Calculated properties

When MgCd2Ga (Cmcm) is calculated with PET-OMat-S (machine-learned potential), the heat of formation is -0.05 eV/atom. When SrCa2Te3 (P-3m1) is calculated with HSE06, the calculated width of the largest electronic gap close to EF is 2.354 eV and the calculated HOMO-LUMO energy gap ΔEHL is 2.354 eV. We ran BEEF-vdW on a neutral Pd vacancy in Ca3Pd2Ag7 (C2/m) (36-atom cell) and found that its density of states within about 0.4 eV of the Fermi energy is 0.416 states/eV per atom. When the BiAgSF2 (100) surface (Cmcm, no. 63) (7.6 Å thick film) is calculated with HISS+SOC, the calculated Eg is 3.90 eV. When HgCdLi2Cs2Se4 (C222, no. 21) is calculated with PBEsol, the heat of formation is -0.99 eV/atom. When a Si-for-Al substitution (SiAl) in Al2Ni5Ge (C2/m, no. 12) (1 of 8 replaced) is calculated with PBEsol, the substitution energy E_sub is -0.03 eV. We ran PBEsol on the Cd3Mg2S3Te2 (11-20) surface (R3m, no. 160) (6.4 Å thick film) and found that its calculated Eg is 1.82 eV. We ran r2SCAN on an Ag-for-Zn substitution (AgZn) in Ga3InZn (P1, no. 1) (1 of 5 replaced) and found that its lattice constant a is 4.090 Å, its cell length b is 4.091 Å, its c-axis lattice parameter is 6.503 Å, its avg. dopant–NN distance (5 neighbors) is 2.664 Å and its relative change in volume per atom is 0.237 %. When Sr substituting for Ba (4-fold site) in Ba5As2 (C2/c) (10% Sr) is calculated with PBEsol, the density of states within about 0.4 eV of the Fermi energy is 0.963 states/eV per atom. When the RhAsP (001) surface (P21, no. 4) (13.7 Å thick film) is calculated with HSE06 (remark: doubtful: it includes the strain energy of another functional's geometry), the specific surface energy is 1.26 J m⁻². When Ga3InAs2Sb2 (Cm, no. 8) is calculated with r2SCAN, the heat of formation is -0.31 eV/atom. When LaAuInGa2 (Imm2) is calculated with LDA, the density of states within about 0.2 eV of the Fermi energy is 0.302 states/eV per atom. We ran r2SCAN on Al2Ga4N3As3 (R3, no. 146) and found that its density of states within about 0.4 eV of the Fermi energy is 0.116 states/eV per atom. When the SnAlBaH (11-20) surface (P3m1, no. 156) (4.6 Å thick film) is calculated with LDA, the electron affinity (EA) is 3.47 eV. When a Pb-for-Ga substitution (PbGa) in Al4GaAg3La2 (P-4m2, no. 115) (1 of 4 replaced) is calculated with r2SCAN, the lattice constant a is 4.436 Å, the c-axis lattice parameter is 10.86 Å, the avg. dopant–NN distance (4 neighbors) is 2.804 Å and the relative change in volume per atom is 1.237 %. We ran PBEsol+DMFT on a Mn-for-Sn substitution (MnSn) in D019 SnTi3 (25% Mn doping) and found that its largest paramagnetic-state d-shell local moment at long times is 3.469 μ_B and its maximum short-time (τ = 0) d-shell moment is 3.645 μ_B.